| crystal | symmetry | functional | net magnetic moment μ [μB per atom] |
|---|---|---|---|
| Li3Np2S6Ti | C2/m | r²SCAN | 0.00 |